DFT results

| Crystal | Symmetry | System | Functional | Remark | Result |
|---|---|---|---|---|---|
| hafnium(IV) oxide | Pca21, No. 29 | magnesium–scandium complex (Mg_{Hf}–Sc_{Hf}), charge 0, spin 1/2, about C1 symmetry, nucleus: O with 2 Hf at 2.12 to 2.16 Å and 1 Mg at 2.43 Å, with the most spin | DFT-HSE06 | a lower, rearranged state exists; the electron may be partly the host's own | principal component of A(¹⁷O) with the smallest absolute value 75.2 MHz; ¹⁷O A-tensor eigenvalue of intermediate magnitude 76.5 MHz; largest-magnitude principal value of the ¹⁷O hyperfine tensor -286 MHz; core-polarization contribution to the ¹⁷O isotropic hyperfine coupling constant 103 MHz |
| β-Si3N4(10-10) surface terminated with 4.5 NH2 and 4.5 NH per nm² | - | band of the symmetric C-H stretch of CH3 bonded to Si (3 modes per cell) at the reacting site after the step N-H* + SiMe3(NMe2) → N-SiMe3* + HNMe2, slab model with a cell area of 1.3 nm² | r2SCAN+rVV10 | not checked against measurements; the product may have lower forms | surface-normal component of the infrared intensity per cell 6.2 km/mol |